## In3As2Sb (space group P3m1), Sn substituting for Sb, 1 in 4
DFT (PBE) results
remark: doubtful: the moment doesn't fit the electron count, so bands are partly filled on this k-mesh
net spin magnetisation per cell: 0.656 μ_B
largest on-site spin moment: 0.234 μ_B